{"compound": "beta-Cu2P2O7", "space_group": "C2/m", "system": "on the lattice of Mn2P2O7", "method": "LDA+U", "net spin moment [Bohr magnetons per atom]": 0.18}
{"compound": "Bi2 O6 Ru1 Ti1", "space_group": "P4/mmm", "method": "DFT-PBEsol", "net spin moment [Bohr magnetons per atom]": 0.05}